Computed values

Al7 Au1 Sr2 [P4mm], substitutional Zn on the Al site (site 1 of 5), 1 in every 28 substituted by r2SCAN+rVV10 => substitution energy 0.04 eV
Bi2 O6 U1 (112̄0) [P3̄m1], 7.7 Å slab by PBEsol+U => ionization potential 5.31 eV